{"compound": "Mg4Se7O", "space_group": "R3", "method": "DFT-r2SCAN", "density [g/cm³]": 4.406, "mean distance to the nearest neighbour [Å]": 2.268, "lattice constant a [Å]": 8.954, "lattice constant c [Å]": 10.85, "mean distance from O to its nearest neighbour [Å]": 1.956, "mean distance from Se to its nearest neighbour [Å]": 2.319}
{"compound": "InSbTeSSe", "space_group": "Pm", "method": "r2SCAN+D3(BJ)", "density [g/cm³]": 5.127, "mean distance to the nearest neighbour [Å]": 2.587, "lattice constant a [Å]": 6.467, "lattice constant b [Å]": 5.805, "lattice constant c [Å]": 8.276, "β of the conventional cell [°]": 97.82}
{"compound": "B1-MoN", "space_group": "Fm-3m", "observed": "MoN (B1 (NaCl type), Fm-3m): a = 4.213 Å (film, epitaxial, stoichiometric, reactive dc sputtered); MoN (hexagonal): density 9.18 g/cm³ (theoretical density)", "method": "DFT-PBEsol", "density [g/cm³]": 9.233, "mean distance to the nearest neighbour [Å]": 2.146, "lattice constant a [Å]": 4.293, "mean distance from the Mo site to its 6 nearest neighbours [Å]": 2.146}
{"compound": "K2PtSe2", "space_group": "Cmc2_1", "method": "DFT-r2SCAN", "density [g/cm³]": 5.139, "mean distance to the nearest neighbour [Å]": 2.807, "lattice constant a [Å]": 3.773, "lattice constant b [Å]": 11.98, "lattice constant c [Å]": 12.33, "mean distance from the Se site to its 2 nearest neighbours [Å]": 2.492}
{"compound": "LiMoOsGa", "space_group": "F-43m", "method": "DFT-r2SCAN", "density [g/cm³]": 10.97, "mean distance to the nearest neighbour [Å]": 2.613, "lattice constant a [Å]": 6.034, "mean distance from the Ga site to its 8 nearest neighbours [Å]": 2.613}
{"compound": "Au3Pt", "space_group": "I4/mmm", "method": "DFT-r2SCAN", "density [g/cm³]": 19.29, "mean distance to the nearest neighbour [Å]": 2.854, "lattice constant a [Å]": 4.161, "lattice constant c [Å]": 7.817, "mean distance from the Au site to its 12 nearest neighbours [Å]": 2.884}
{"compound": "CoB2", "space_group": "P63/mmc", "method": "DFT-r2SCAN", "density [g/cm³]": 5.833, "mean distance to the nearest neighbour [Å]": 1.886, "lattice constant a [Å]": 2.851, "lattice constant c [Å]": 6.517, "mean distance from the Co site to its 8 nearest neighbours [Å]": 2.050}
{"compound": "Zn4OTe3", "space_group": "P-43m", "system": "ε_biax = +3% in the (001) plane", "method": "DFT-r2SCAN", "density [g/cm³]": 5.723, "mean distance to the nearest neighbour [Å]": 2.307, "shortest distance from O to its first shell of neighbours [Å]": 2.094, "longest distance from O to its first shell of neighbours [Å]": 2.094, "strain normal to the (001) plane [%]": -3.711}